Relaxed structures from a DFT study of N on C's site at the Lomer edge dislocation in C (Fd-3m)

They can include metastable forms and reference structures, such as a clean host or a free molecule. Learned potentials proposed many of the starting structures, and made any amorphous part.

The defect in the dipole's cell (C559N, charge -1), relaxed in r2SCAN:
560
Lattice="12.608 -12.6352 -1.2587 12.6073 12.6352 1.2585 0 0 10.0687" pbc="T T T"
C 12.604 -11.273 0
C 13.978 -10.379 0
C 11.466 -10.336 0
C 12.909 -7.663 0
C 15.447 -7.686 0
C 7.972 -7.571 0.001
C 10.435 -7.63 0
C 11.688 -6.755 0
C 14.192 -6.767 0
C 16.755 -6.781 0
C 6.72 -6.735 0
C 9.221 -6.741 0
C 5.481 -4.23 0
C 7.963 -4.23 0
C 10.401 -4.129 0
C 12.874 -4.06 0.003
C 15.423 -4.026 0.002
C 18.035 -3.979 -0.002
C 20.657 -3.993 -0.012
C 6.722 -3.432 0
C 4.309 -3.303 0
C 9.135 -3.303 0
C 11.561 -3.185 0.001
C 14.075 -3.133 0.005
C 16.664 -3.086 0.005
C 22.018 -3.094 -0.003
C 19.37 -3.033 -0.01
C 5.921 -0.847 0
C 7.52 -0.847 -0.001
C 0.98 -0.471 0
C 3.493 -0.545 0
C 9.947 -0.543 -0.001
C 12.46 -0.465 0
C 15.001 -0.413 0.005
C 23.66 -0.424 0
C 17.633 -0.33 0.023
C 21.049 -0.318 0.001
C 19.39 -2.123 1.222
C 14.54 2.345 1.239
C 12.464 -12.161 1.258
C 14.064 -9.483 1.258
C 11.557 -9.443 1.258
C 12.866 -8.561 1.258
C 15.412 -8.599 1.258
C 10.397 -8.501 1.258
C 6.721 -5.9 1.258
C 9.223 -5.893 1.258
C 11.689 -5.87 1.259
C 14.195 -5.857 1.259
C 16.758 -5.851 1.258
C 19.336 -5.853 1.258
C 5.468 -5.065 1.258
C 7.975 -5.066 1.258
C 10.437 -5 1.258
C 12.913 -4.959 1.259
C 15.452 -4.94 1.259
C 18.044 -4.908 1.259
C 6.721 -2.624 1.258
C 4.376 -2.437 1.258
C 9.068 -2.436 1.258
C 11.47 -2.292 1.258
C 13.994 -2.228 1.269
C 16.618 -2.175 1.267
C 22.084 -2.187 1.257
C 5.635 -1.674 1.258
C 7.806 -1.674 1.258
C 3.313 -1.432 1.258
C 10.128 -1.43 1.258
C 12.602 -1.347 1.261
C 15.163 -1.268 1.27
C 23.521 -1.311 1.258
C 17.846 -1.219 1.281
C 20.882 -1.208 1.254
C 5.166 1.19 1.258
C 8.271 1.191 1.258
C 2.531 1.312 1.258
C 10.898 1.317 1.258
C 13.419 1.383 1.254
C 22.734 1.433 1.258
C 15.841 1.499 1.28
C 18.224 1.643 1.271
C 20.414 1.676 1.261
C 6.719 2.074 1.258
C 3.973 2.186 1.258
C 9.463 2.187 1.258
C 12.057 2.264 1.257
C 16.966 2.435 1.273
C 21.673 2.441 1.255
C 19.312 2.611 1.264
C 5.428 4.904 1.258
C 8.017 4.903 1.258
C 10.602 4.949 1.258
C 13.134 4.981 1.256
C 15.611 5.01 1.258
C 18.072 5.067 1.259
C 6.725 5.844 1.258
C 9.301 5.85 1.257
C 11.858 5.87 1.257
C 14.361 5.883 1.257
C 16.826 5.897 1.258
C 15.652 8.505 1.258
C 10.643 8.602 1.257
C 13.186 8.568 1.258
C 14.494 9.447 1.258
C 11.99 9.488 1.258
C 12.604 -11.273 2.517
C 13.978 -10.379 2.517
C 11.466 -10.336 2.517
C 12.909 -7.663 2.517
C 15.447 -7.686 2.517
C 7.972 -7.571 2.516
C 10.435 -7.63 2.517
C 11.688 -6.755 2.517
C 14.192 -6.767 2.517
C 16.755 -6.78 2.517
C 6.72 -6.735 2.517
C 9.221 -6.741 2.517
C 5.481 -4.23 2.517
C 7.963 -4.23 2.517
C 10.401 -4.129 2.517
C 12.874 -4.059 2.517
C 15.424 -4.024 2.517
C 18.034 -3.975 2.517
C 20.653 -3.986 2.517
C 6.722 -3.432 2.517
C 4.309 -3.303 2.517
C 9.135 -3.302 2.517
C 11.561 -3.185 2.517
C 14.075 -3.132 2.517
C 16.667 -3.083 2.517
C 22.018 -3.093 2.517
C 19.366 -3.018 2.517
C 5.921 -0.847 2.517
C 7.519 -0.847 2.517
C 0.98 -0.471 2.517
C 3.494 -0.544 2.517
C 9.94 -0.541 2.517
C 12.438 -0.458 2.517
C 17.907 -0.502 2.517
C 23.661 -0.425 2.517
C 14.966 -0.337 2.517
C 21.048 -0.32 2.517
C 4.998 0.313 2.517
C 8.439 0.313 2.517
C 2.391 0.427 2.517
C 11.037 0.432 2.517
C 13.547 0.489 2.517
C 22.554 0.541 2.517
N 15.855 0.765 2.517
C 18.536 0.785 2.517
C 20.151 0.862 2.517
C 6.72 2.999 2.517
C 4.04 3.09 2.517
C 9.396 3.092 2.517
C 11.974 3.16 2.517
C 14.465 3.222 2.517
C 16.908 3.311 2.517
C 21.74 3.305 2.517
C 19.319 3.426 2.517
C 5.409 3.971 2.517
C 8.033 3.971 2.517
C 10.634 4.038 2.517
C 13.17 4.089 2.517
C 15.642 4.144 2.517
C 18.083 4.232 2.517
C 20.564 4.227 2.517
C 16.827 6.744 2.517
C 9.302 6.778 2.516
C 11.86 6.777 2.517
C 14.363 6.765 2.517
C 15.615 7.636 2.517
C 8.028 7.719 2.515
C 10.608 7.69 2.517
C 13.143 7.672 2.517
C 14.584 10.34 2.517
C 12.075 10.383 2.517
C 13.447 11.277 2.517
C 12.463 -12.16 3.775
C 14.064 -9.483 3.775
C 11.557 -9.442 3.775
C 12.866 -8.561 3.775
C 15.412 -8.599 3.775
C 10.398 -8.5 3.776
C 6.721 -5.9 3.775
C 9.223 -5.893 3.775
C 11.689 -5.87 3.775
C 14.195 -5.857 3.775
C 16.758 -5.851 3.775
C 19.335 -5.853 3.776
C 5.468 -5.065 3.776
C 7.975 -5.066 3.776
C 10.437 -5 3.775
C 12.913 -4.959 3.774
C 15.452 -4.94 3.774
C 18.044 -4.908 3.775
C 6.722 -2.624 3.776
C 4.376 -2.437 3.776
C 9.068 -2.436 3.776
C 11.47 -2.292 3.775
C 13.994 -2.228 3.765
C 16.618 -2.175 3.767
C 22.084 -2.187 3.776
C 19.391 -2.124 3.812
C 5.635 -1.674 3.776
C 7.807 -1.674 3.776
C 3.314 -1.432 3.776
C 10.128 -1.43 3.776
C 12.602 -1.347 3.773
C 15.163 -1.268 3.764
C 23.521 -1.311 3.776
C 17.846 -1.218 3.753
C 20.882 -1.208 3.78
C 5.166 1.19 3.776
C 8.271 1.191 3.776
C 2.531 1.312 3.776
C 10.898 1.317 3.776
C 13.419 1.383 3.78
C 22.734 1.433 3.775
C 15.841 1.499 3.754
C 18.224 1.644 3.762
C 20.414 1.676 3.772
C 6.719 2.075 3.776
C 3.974 2.186 3.776
C 9.462 2.187 3.776
C 12.057 2.265 3.777
C 14.54 2.345 3.795
C 16.966 2.435 3.761
C 21.673 2.441 3.778
C 19.312 2.611 3.769
C 5.428 4.905 3.775
C 8.016 4.903 3.776
C 10.602 4.95 3.776
C 13.134 4.981 3.778
C 15.611 5.011 3.776
C 18.072 5.067 3.775
C 6.725 5.844 3.776
C 9.301 5.851 3.776
C 11.858 5.871 3.777
C 14.361 5.884 3.776
C 16.826 5.897 3.776
C 15.652 8.505 3.776
C 10.643 8.602 3.776
C 13.186 8.568 3.776
C 14.494 9.447 3.776
C 11.99 9.488 3.776
C 12.604 -11.272 5.034
C 13.978 -10.378 5.034
C 11.467 -10.335 5.034
C 12.909 -7.663 5.034
C 15.447 -7.686 5.034
C 7.972 -7.571 5.033
C 10.436 -7.63 5.034
C 11.688 -6.755 5.034
C 14.192 -6.767 5.034
C 16.755 -6.78 5.034
C 6.72 -6.736 5.033
C 9.221 -6.741 5.033
C 5.481 -4.23 5.034
C 7.963 -4.23 5.034
C 10.401 -4.129 5.034
C 12.874 -4.06 5.03
C 15.423 -4.026 5.031
C 18.035 -3.979 5.035
C 20.657 -3.992 5.046
C 6.722 -3.432 5.034
C 4.31 -3.303 5.034
C 9.135 -3.303 5.034
C 11.561 -3.185 5.033
C 14.075 -3.133 5.028
C 16.664 -3.086 5.029
C 22.018 -3.094 5.036
C 19.37 -3.033 5.044
C 5.921 -0.847 5.034
C 7.52 -0.847 5.034
C 0.98 -0.471 5.034
C 3.494 -0.544 5.034
C 9.947 -0.543 5.035
C 12.46 -0.465 5.034
C 15.002 -0.413 5.029
C 23.66 -0.424 5.034
C 17.633 -0.33 5.01
C 21.049 -0.318 5.033
C 4.998 0.313 5.034
C 8.441 0.313 5.034
C 2.391 0.427 5.034
C 11.046 0.431 5.034
C 13.576 0.489 5.034
C 22.555 0.545 5.034
C 16.087 0.564 5.005
C 18.526 0.842 5.03
C 20.126 0.844 5.03
C 6.72 2.999 5.034
C 4.041 3.091 5.034
C 9.397 3.091 5.035
C 11.976 3.159 5.036
C 14.468 3.217 5.043
C 16.907 3.303 5.028
C 21.741 3.305 5.034
C 19.321 3.426 5.029
C 5.409 3.971 5.034
C 8.033 3.971 5.035
C 10.635 4.037 5.035
C 13.171 4.088 5.041
C 15.644 4.14 5.034
C 18.082 4.229 5.031
C 20.564 4.227 5.032
C 16.827 6.744 5.034
C 9.302 6.778 5.035
C 11.86 6.777 5.035
C 14.364 6.765 5.035
C 15.616 7.636 5.034
C 8.027 7.719 5.036
C 10.608 7.69 5.035
C 13.143 7.672 5.035
C 14.584 10.34 5.034
C 12.075 10.383 5.034
C 13.447 11.277 5.034
C 12.464 -12.159 6.293
C 14.064 -9.483 6.293
C 11.558 -9.442 6.293
C 12.866 -8.561 6.293
C 15.412 -8.599 6.293
C 10.398 -8.501 6.293
C 6.721 -5.901 6.293
C 9.223 -5.894 6.293
C 11.689 -5.87 6.292
C 14.194 -5.857 6.292
C 16.757 -5.852 6.293
C 19.336 -5.854 6.294
C 5.469 -5.066 6.293
C 7.975 -5.067 6.293
C 10.437 -5 6.292
C 12.913 -4.959 6.291
C 15.451 -4.941 6.292
C 18.042 -4.908 6.293
C 6.722 -2.624 6.293
C 4.376 -2.436 6.293
C 9.068 -2.436 6.293
C 11.47 -2.293 6.292
C 13.986 -2.244 6.29
C 16.595 -2.184 6.289
C 22.081 -2.186 6.293
C 19.352 -2.092 6.294
C 5.636 -1.674 6.293
C 7.807 -1.674 6.293
C 3.314 -1.432 6.293
C 10.13 -1.431 6.293
C 12.606 -1.353 6.292
C 15.146 -1.3 6.289
C 23.52 -1.309 6.293
C 17.784 -1.192 6.284
C 20.885 -1.195 6.293
C 5.166 1.19 6.293
C 8.274 1.19 6.293
C 2.531 1.312 6.293
C 10.906 1.314 6.293
C 13.44 1.37 6.293
C 15.914 1.444 6.282
C 22.736 1.434 6.292
C 18.238 1.67 6.289
C 20.412 1.672 6.29
C 6.72 2.075 6.293
C 3.974 2.186 6.293
C 9.465 2.186 6.293
C 12.066 2.261 6.294
C 14.573 2.311 6.293
C 16.979 2.44 6.289
C 21.673 2.438 6.292
C 19.324 2.621 6.29
C 5.428 4.905 6.293
C 8.017 4.903 6.293
C 10.603 4.949 6.294
C 13.135 4.979 6.295
C 15.613 5.008 6.293
C 18.072 5.065 6.291
C 6.725 5.844 6.293
C 9.301 5.85 6.294
C 11.858 5.87 6.295
C 14.362 5.882 6.294
C 16.827 5.896 6.293
C 15.653 8.506 6.293
C 10.643 8.602 6.294
C 13.186 8.568 6.293
C 14.494 9.447 6.293
C 11.99 9.488 6.293
C 12.604 -11.272 7.551
C 13.978 -10.378 7.551
C 11.467 -10.335 7.551
C 12.909 -7.663 7.551
C 15.447 -7.686 7.551
C 7.972 -7.571 7.552
C 10.436 -7.629 7.551
C 11.688 -6.754 7.551
C 14.192 -6.767 7.551
C 16.754 -6.781 7.551
C 6.72 -6.736 7.552
C 9.222 -6.741 7.552
C 5.481 -4.23 7.551
C 7.963 -4.23 7.551
C 10.401 -4.13 7.551
C 12.872 -4.063 7.551
C 15.419 -4.028 7.551
C 18.027 -3.974 7.551
C 20.653 -3.983 7.551
C 6.722 -3.432 7.551
C 4.31 -3.303 7.551
C 9.135 -3.303 7.551
C 11.561 -3.186 7.551
C 14.07 -3.14 7.551
C 16.658 -3.086 7.551
C 22.016 -3.091 7.551
C 19.345 -3.009 7.551
C 5.922 -0.847 7.551
C 7.521 -0.847 7.551
C 0.979 -0.471 7.551
C 3.494 -0.544 7.551
C 9.949 -0.544 7.551
C 12.464 -0.468 7.551
C 15.002 -0.419 7.551
C 23.66 -0.424 7.551
C 17.614 -0.317 7.551
C 21.051 -0.315 7.551
C 4.998 0.313 7.551
C 8.443 0.313 7.551
C 2.39 0.427 7.551
C 11.05 0.43 7.551
C 13.584 0.482 7.551
C 22.556 0.547 7.551
C 16.098 0.553 7.551
C 18.526 0.848 7.551
C 20.126 0.846 7.551
C 6.72 2.998 7.551
C 4.04 3.09 7.551
C 9.399 3.09 7.551
C 11.981 3.155 7.551
C 14.486 3.199 7.551
C 16.912 3.305 7.551
C 21.74 3.304 7.551
C 19.325 3.43 7.551
C 5.409 3.971 7.551
C 8.034 3.97 7.551
C 10.637 4.036 7.551
C 13.179 4.08 7.551
C 15.649 4.137 7.551
C 18.085 4.23 7.551
C 20.567 4.229 7.551
C 16.828 6.743 7.551
C 9.304 6.775 7.554
C 11.86 6.777 7.552
C 14.364 6.764 7.551
C 15.616 7.635 7.551
C 8.031 7.716 7.555
C 10.609 7.69 7.552
C 13.143 7.672 7.551
C 14.583 10.34 7.551
C 12.074 10.384 7.551
C 13.446 11.277 7.551
C 12.463 -12.16 8.81
C 14.064 -9.483 8.81
C 11.557 -9.442 8.81
C 12.866 -8.561 8.81
C 15.412 -8.599 8.81
C 10.398 -8.5 8.809
C 6.721 -5.9 8.81
C 9.223 -5.893 8.81
C 11.689 -5.87 8.811
C 14.194 -5.858 8.81
C 16.757 -5.852 8.81
C 19.336 -5.854 8.808
C 5.469 -5.065 8.81
C 7.975 -5.066 8.81
C 10.437 -5 8.81
C 12.913 -4.96 8.811
C 15.451 -4.941 8.811
C 18.042 -4.908 8.81
C 6.722 -2.624 8.81
C 4.376 -2.436 8.81
C 9.068 -2.436 8.81
C 11.47 -2.293 8.81
C 13.986 -2.244 8.812
C 16.595 -2.184 8.814
C 22.081 -2.186 8.809
C 19.352 -2.093 8.808
C 5.636 -1.674 8.81
C 7.807 -1.674 8.81
C 3.313 -1.432 8.81
C 10.13 -1.431 8.81
C 12.606 -1.353 8.811
C 15.146 -1.299 8.813
C 23.52 -1.309 8.81
C 17.784 -1.192 8.818
C 20.885 -1.195 8.809
C 5.166 1.19 8.81
C 8.274 1.19 8.81
C 2.531 1.312 8.81
C 10.906 1.314 8.809
C 13.44 1.37 8.809
C 15.914 1.444 8.821
C 22.736 1.434 8.81
C 18.238 1.67 8.813
C 20.412 1.672 8.812
C 6.72 2.075 8.81
C 3.974 2.186 8.81
C 9.466 2.186 8.809
C 12.066 2.261 8.809
C 14.573 2.311 8.81
C 16.979 2.44 8.813
C 21.673 2.438 8.81
C 19.324 2.621 8.812
C 5.428 4.904 8.81
C 8.017 4.902 8.81
C 10.604 4.947 8.809
C 13.135 4.979 8.807
C 15.613 5.008 8.809
C 18.073 5.065 8.811
C 6.725 5.843 8.81
C 9.304 5.847 8.809
C 11.859 5.87 8.808
C 14.362 5.882 8.809
C 16.827 5.896 8.81
C 15.653 8.506 8.81
C 10.642 8.602 8.81
C 13.186 8.568 8.81
C 14.494 9.447 8.81
C 11.989 9.489 8.81
C 4.998 0.313 10.068
C 8.441 0.313 10.068
C 2.391 0.427 10.068
C 11.046 0.431 10.068
C 13.576 0.489 10.069
C 22.555 0.546 10.068
C 16.087 0.564 10.097
C 18.526 0.842 10.073
C 20.126 0.844 10.072
C 6.72 2.998 10.068
C 4.04 3.09 10.068
C 9.398 3.091 10.068
C 11.976 3.159 10.066
C 14.468 3.217 10.06
C 16.907 3.303 10.074
C 21.741 3.306 10.068
C 19.321 3.426 10.073
C 5.409 3.971 10.068
C 8.033 3.97 10.068
C 10.635 4.036 10.067
C 13.172 4.088 10.062
C 15.644 4.14 10.068
C 18.082 4.228 10.072
C 20.564 4.227 10.071
C 16.828 6.744 10.068
C 9.304 6.775 10.065
C 11.86 6.776 10.067
C 14.364 6.765 10.068
C 15.616 7.636 10.068
C 8.031 7.716 10.064
C 10.609 7.689 10.067
C 13.143 7.672 10.068
C 14.583 10.34 10.068
C 12.074 10.383 10.068
C 13.446 11.277 10.068
